First-principles data

## Lu₃Ge₄ (Cmcm), structure optimized with r2SCAN, axes chosen so that c > b > a
r²SCAN + Boltzmann transport with a constant mean free path results
remark: this method missed its lab check
apparent carrier density from the size of the mean Hall coefficient at 295 K: 1.05 ×10²² cm⁻³
Hall mobility at 295 K per nm of mean free path: 2.23 cm²/(V s)

## NaLi₅Sn₄ (R3m), at the r2SCAN equilibrium geometry
PBEsol + Boltzmann transport with a constant mean free path results
remark: the same calculation in r2SCAN missed its lab check
apparent carrier density from the size of the mean Hall coefficient at 295 K: 0.845 ×10²² cm⁻³
Hall mobility at 295 K per nm of mean free path: 2.08 cm²/(V s)

## PtBi₂ (Pbca), structure optimized with r2SCAN, axes chosen so that c > b > a
r²SCAN + Boltzmann transport with a constant mean free path results
remark: this method missed its lab check; without dispersion, so weakly bound layers or chains may lie too far apart; the bands' parts of the mean Hall coefficient nearly cancel, so unequal scattering could change even its sign
apparent carrier density from the size of the mean Hall coefficient at 295 K: 0.846 ×10²² cm⁻³
Hall mobility at 295 K per nm of mean free path: 1.82 cm²/(V s)

## D011 Al₃Ni, structure optimized with r2SCAN, axes chosen so that b > a > c
PBEsol + Boltzmann transport with a constant mean free path results
remark: the same calculation in r2SCAN missed its lab check
apparent carrier density from the size of the mean Hall coefficient at 295 K: 1.66 ×10²² cm⁻³
Hall mobility at 295 K per nm of mean free path: 2.53 cm²/(V s)

## TaRu (P4/mmm), r2SCAN structure
LAK + Boltzmann transport with a constant mean free path results
remark: the same calculation in r2SCAN missed its lab check; the lattice has imaginary phonons at 295 K in one or more functionals; the mean Hall coefficient's sign depends on the scattering that is assumed
apparent carrier density from the size of the mean Hall coefficient at 295 K: 9.21 ×10²² cm⁻³
Hall mobility at 295 K per nm of mean free path: 1.06 cm²/(V s)

## L12 ScIn₃, at the r2SCAN equilibrium geometry
PBEsol + Boltzmann transport with a constant mean free path results
remark: the same calculation in r2SCAN missed its lab check
apparent carrier density from the size of the mean Hall coefficient at 295 K: 6.11 ×10²² cm⁻³
Hall mobility at 295 K per nm of mean free path: 0.941 cm²/(V s)

## Rh₅B₄ (P6₃/mmc), at the r2SCAN equilibrium geometry
r²SCAN + Boltzmann transport with a constant mean free path results
remark: this method missed its lab check
apparent carrier density from the size of the mean Hall coefficient at 295 K: 2.41 ×10²² cm⁻³
Hall mobility at 295 K per nm of mean free path: 1.65 cm²/(V s)

## Zr5Ge3 (P63/mcm), r2SCAN structure
HSE06 + Boltzmann transport with a constant mean free path results
remark: the same calculation in r2SCAN missed its lab check
apparent carrier density from the size of the mean Hall coefficient at 295 K: 1.30 ×10²² cm⁻³
Hall mobility at 295 K per nm of mean free path: 1.79 cm²/(V s)

## SrAg₂Ge₂ (I4/mmm), at the r2SCAN equilibrium geometry
r²SCAN + spin-orbit coupling + Boltzmann transport with a constant mean free path results
remark: the same calculation in r2SCAN missed its lab check
apparent carrier density from the size of the mean Hall coefficient at 295 K: 60.4 ×10²² cm⁻³
Hall mobility at 295 K per nm of mean free path: 0.0649 cm²/(V s)

## BaPb₃ (R3̄m), at the r2SCAN equilibrium geometry
r²SCAN + Boltzmann transport with a constant mean free path results
remark: this method missed its lab check; the bands' parts of the mean Hall coefficient nearly cancel, so unequal scattering could change even its sign; so anisotropic that a polycrystal's value can lie far from the mean
apparent carrier density from the size of the mean Hall coefficient at 295 K: 1.26 ×10²² cm⁻³
Hall mobility at 295 K per nm of mean free path: 2.30 cm²/(V s)

## Hf₂Pd₂In (P4/mbm), at the r2SCAN equilibrium geometry
HSE06 + Boltzmann transport with a constant mean free path results
remark: the same calculation in r2SCAN missed its lab check; so anisotropic that a polycrystal's value can lie far from the mean
apparent carrier density from the size of the mean Hall coefficient at 295 K: 2.16 ×10²² cm⁻³
Hall mobility at 295 K per nm of mean free path: 1.74 cm²/(V s)

## LiIr₃ (Imm2), at the r2SCAN equilibrium geometry, lattice constants ordered a < c < b
r²SCAN + spin-orbit coupling + Boltzmann transport with a constant mean free path results
remark: the same calculation in r2SCAN missed its lab check
apparent carrier density from the size of the mean Hall coefficient at 295 K: 5.56 ×10²² cm⁻³
Hall mobility at 295 K per nm of mean free path: 1.32 cm²/(V s)

## CaRh2P2 (I4/mmm), r2SCAN structure
r²SCAN + Boltzmann transport with a constant mean free path results
remark: this method missed its lab check; the bands' parts of the mean Hall coefficient nearly cancel, so unequal scattering could change even its sign; so anisotropic that a polycrystal's value can lie far from the mean
apparent carrier density from the size of the mean Hall coefficient at 295 K: 4.36 ×10²² cm⁻³
Hall mobility at 295 K per nm of mean free path: 0.703 cm²/(V s)

## CaAuBi (F4̄3m), at the r2SCAN equilibrium geometry
LAK + Boltzmann transport with a constant mean free path results
remark: the same calculation in r2SCAN missed its lab check; without dispersion, so weakly bound layers or chains may lie too far apart
apparent carrier density from the size of the mean Hall coefficient at 295 K: 0.0496 ×10²² cm⁻³
Hall mobility at 295 K per nm of mean free path: 9.21 cm²/(V s)

## Mo2BC (Cmcm), r2SCAN structure, axes c < a < b
r²SCAN + Boltzmann transport with a constant mean free path results
remark: this method missed its lab check; the lattice has imaginary phonons at 295 K in one or more functionals; so anisotropic that a polycrystal's value can lie far from the mean
apparent carrier density from the size of the mean Hall coefficient at 295 K: 3.22 ×10²² cm⁻³
Hall mobility at 295 K per nm of mean free path: 1.73 cm²/(V s)

## B2 LiHg, at the r2SCAN equilibrium geometry
LAK + Boltzmann transport with a constant mean free path results
remark: the same calculation in r2SCAN missed its lab check
apparent carrier density from the size of the mean Hall coefficient at 295 K: 8.98 ×10²² cm⁻³
Hall mobility at 295 K per nm of mean free path: 0.758 cm²/(V s)

## Ni3Sn-type La₃Al, at the r2SCAN equilibrium geometry
PBEsol + Boltzmann transport with a constant mean free path results
remark: the same calculation in r2SCAN missed its lab check
apparent carrier density from the size of the mean Hall coefficient at 295 K: 4.22 ×10²² cm⁻³
Hall mobility at 295 K per nm of mean free path: 0.992 cm²/(V s)

## Pt₅AlP (P4/mmm), at the r2SCAN equilibrium geometry
r²SCAN + Boltzmann transport with a constant mean free path results
remark: this method missed its lab check
apparent carrier density from the size of the mean Hall coefficient at 295 K: 0.974 ×10²² cm⁻³
Hall mobility at 295 K per nm of mean free path: 1.62 cm²/(V s)

## Li₄La₃Ge₄ (Immm), structure optimized with r2SCAN, axes chosen so that c > b > a
r²SCAN + Boltzmann transport with a constant mean free path results
remark: this method missed its lab check; so anisotropic that a polycrystal's value can lie far from the mean
apparent carrier density from the size of the mean Hall coefficient at 295 K: 0.779 ×10²² cm⁻³
Hall mobility at 295 K per nm of mean free path: 2.27 cm²/(V s)

## La₅Cu₄P₄O₄Cl₂ (I4/mmm), at the r2SCAN equilibrium geometry
PBEsol + Boltzmann transport with a constant mean free path results
remark: the same calculation in r2SCAN missed its lab check; may not be converged; so anisotropic that a polycrystal's value can lie far from the mean; numerically unsure, as it hardly conducts in one direction
apparent carrier density from the size of the mean Hall coefficient at 295 K: 0.124 ×10²² cm⁻³

## Sr₂Pt₂In (C2/c), crystal structure from r²SCAN, cell edges b, c, a in order of increasing length
r²SCAN + spin-orbit coupling + Boltzmann transport with a constant mean free path results
remark: the same calculation in r2SCAN missed its lab check
apparent carrier density from the size of the mean Hall coefficient at 295 K: 1.11 ×10²² cm⁻³
Hall mobility at 295 K per nm of mean free path: 1.24 cm²/(V s)

## Pb2P3O10 (Cm), r2SCAN structure, axes c < a < b
r²SCAN + spin-orbit coupling + Boltzmann transport with a constant mean free path results
remark: the same calculation in r2SCAN missed its lab check; so anisotropic that a polycrystal's value can lie far from the mean
apparent carrier density from the size of the mean Hall coefficient at 295 K: 1.20 ×10²² cm⁻³
Hall mobility at 295 K per nm of mean free path: 1.19 cm²/(V s)

## monoclinic RhBi₂, geometry optimized at the r²SCAN level, axis convention b < a < c
r²SCAN + Boltzmann transport with a constant mean free path results
remark: this method missed its lab check; the bands' parts of the mean Hall coefficient nearly cancel, so unequal scattering could change even its sign; so anisotropic that a polycrystal's value can lie far from the mean
apparent carrier density from the size of the mean Hall coefficient at 295 K: 0.508 ×10²² cm⁻³
Hall mobility at 295 K per nm of mean free path: 2.09 cm²/(V s)

## CsCl-type ScAu, at the r2SCAN equilibrium geometry
LAK + Boltzmann transport with a constant mean free path results
remark: the same calculation in r2SCAN missed its lab check; the lattice has imaginary phonons at 295 K in one or more functionals
apparent carrier density from the size of the mean Hall coefficient at 295 K: 10.9 ×10²² cm⁻³
Hall mobility at 295 K per nm of mean free path: 0.606 cm²/(V s)

## Ca₅Ge₃ (I4/mcm), at the r2SCAN equilibrium geometry
r²SCAN + spin-orbit coupling + Boltzmann transport with a constant mean free path results
remark: the same calculation in r2SCAN missed its lab check; the structure isn't fully relaxed; its Fermi surface is small, so slight doping could change this greatly
apparent carrier density from the size of the mean Hall coefficient at 295 K: 0.418 ×10²² cm⁻³
Hall mobility at 295 K per nm of mean free path: 0.856 cm²/(V s)

## MoP₂ (Cmc2₁), at the r2SCAN equilibrium geometry, lattice constants ordered a < c < b
r²SCAN + Boltzmann transport with a constant mean free path results
remark: this method missed its lab check; so anisotropic that a polycrystal's value can lie far from the mean
apparent carrier density from the size of the mean Hall coefficient at 295 K: 0.692 ×10²² cm⁻³
Hall mobility at 295 K per nm of mean free path: 1.87 cm²/(V s)

## Ta₅As₄ (I4/m), at the r2SCAN equilibrium geometry
LAK + Boltzmann transport with a constant mean free path results
remark: the same calculation in r2SCAN missed its lab check; so anisotropic that a polycrystal's value can lie far from the mean
apparent carrier density from the size of the mean Hall coefficient at 295 K: 0.762 ×10²² cm⁻³
Hall mobility at 295 K per nm of mean free path: 2.65 cm²/(V s)

## Pd5Bi2 (C2/m), r2SCAN structure, axes b < c < a
r²SCAN + Boltzmann transport with a constant mean free path results
remark: this method missed its lab check; the bands' parts of the mean Hall coefficient nearly cancel, so unequal scattering could change even its sign
apparent carrier density from the size of the mean Hall coefficient at 295 K: 21.0 ×10²² cm⁻³
Hall mobility at 295 K per nm of mean free path: 0.159 cm²/(V s)

## LaNiBN (P4/nmm), at the r2SCAN equilibrium geometry
r²SCAN + Boltzmann transport with a constant mean free path results
remark: this method missed its lab check
apparent carrier density from the size of the mean Hall coefficient at 295 K: 3.09 ×10²² cm⁻³
Hall mobility at 295 K per nm of mean free path: 1.68 cm²/(V s)

## Zr₃Cu₄Si₆ (I4/mmm), at the r2SCAN equilibrium geometry
r²SCAN + spin-orbit coupling + Boltzmann transport with a constant mean free path results
remark: the same calculation in r2SCAN missed its lab check; so anisotropic that a polycrystal's value can lie far from the mean
apparent carrier density from the size of the mean Hall coefficient at 295 K: 1.95 ×10²² cm⁻³
Hall mobility at 295 K per nm of mean free path: 1.32 cm²/(V s)

## Li₂Si (R3̄m), at the r2SCAN equilibrium geometry
r²SCAN + Boltzmann transport with a constant mean free path results
remark: this method missed its lab check; so anisotropic that a polycrystal's value can lie far from the mean
apparent carrier density from the size of the mean Hall coefficient at 295 K: 1.89 ×10²² cm⁻³
Hall mobility at 295 K per nm of mean free path: 1.43 cm²/(V s)

## KNb₄O₅F (P4/mmm), at the r2SCAN equilibrium geometry
r²SCAN + Boltzmann transport with a constant mean free path results
remark: this method missed its lab check; so anisotropic that a polycrystal's value can lie far from the mean
apparent carrier density from the size of the mean Hall coefficient at 295 K: 1.82 ×10²² cm⁻³
Hall mobility at 295 K per nm of mean free path: 0.992 cm²/(V s)